Simulation summary

HSE06 run on columbite-type calcium metaniobate finished: computed Eg (direct) = 5.54 eV, D_calc = 4.71 g/cm3, energy above the lowest-energy combination of other phases = -34 meV/atom; vs observed: density = 4.79 g/cm³ (fersmite, natural mineral, about 6 wt% rare-earth oxides and 2 wt% TiO2)
HSE06 run on tetragonal Zn2GeSe4 in I-42m finished: computed Eg (direct) = 2.55 eV
r²SCAN+rVV10 run on monoclinic NaMnSe2 in Pm finished: computed Eg (direct) = 0.63 eV
HSE06 run on Si2BrF7 in Cm finished: computed Eg (direct) = 6.73 eV
HSE06 run on rhombohedral YSb3Se6 in R3m finished: computed Eg (direct) = 0.72 eV
HSE06 run on orthorhombic SnVF8 in Imm2 finished: computed Eg (direct) = 3.69 eV
HSE06 run on Ni7O8 in Fm-3m finished: computed Eg (direct) = 3.01 eV, D_calc = 6.29 g/cm3
HSE06 run on rhombohedral LiNdS2 in R-3m (remark: 4f levels left out) finished: computed Eg (direct) = 3.39 eV
HSE06 run on rhombohedral RbTaF6 (rubidium hexafluorotantalate) in R-3m finished: computed Eg (direct) = 8.54 eV
r²SCANh run on monoclinic CuFeO(AsO4) in C2/c finished: computed Eg (direct) = 2.78 eV, D_calc = 5.00 g/cm3
PBE0 run on CsCl-type cesium auride finished: computed Eg (direct) = 2.59 eV, D_calc = 6.55 g/cm3; vs observed: density = 7.065 g/cm³ (CsCl type)
r2SCAN run on Ra2GdBiO6 in Fm-3m finished: computed Eg (direct) = 2.61 eV
r2SCAN run on triclinic LiPSO6 in P1 finished: computed Eg (direct) = 6.22 eV
HSE06 run on trigonal KNaThF6 in P3 finished: computed Eg (direct) = 9.00 eV
r²SCAN+rVV10 run on tetragonal LaAuO in P4/nmm finished: computed Eg (direct) = 0.93 eV
HSE06 run on defect chalcopyrite cadmium gallium selenide in I-4 finished: computed Eg (direct) = 2.44 eV; vs observed: smallest direct gap = 2.41 eV (direct, optical absorption)
HSE06 run on calcite-type strontium carbonate finished: computed Eg (direct) = 6.63 eV, D_calc = 3.38 g/cm3, energy above the lowest-energy combination of other phases = 29 meV/atom; vs observed: SrCO3 (strontianite, Pnma): density = 3.7 g/cm³
r²SCAN+rVV10 run on monoclinic LuAuSe2 in C2/m finished: computed Eg (direct) = 2.16 eV
HSE06 run on tetragonal Tl2AgCuTe2 in P4/nmm finished: computed Eg (direct) = 1.26 eV
r²SCANh run on tetragonal CsSH (cesium hydrosulfide) in I4/m finished: computed Eg (direct) = 4.55 eV, D_calc = 3.50 g/cm3
HSE06 run on KAuSe2 in Immm finished: computed Eg (direct) = 1.38 eV
optB86b-vdW run on triclinic PdPtI4 in P-1 finished: computed Eg (direct) = 0.74 eV
HSE06+D3 run on hexagonal LiCuSe in P6_3/mmc finished: computed Eg (direct) = 1.48 eV, D_calc = 5.48 g/cm3, energy above the lowest-energy combination of other phases = 77 meV/atom
HSE06 run on monoclinic TlAl3Te5 in P2_1 finished: computed Eg (direct) = 1.65 eV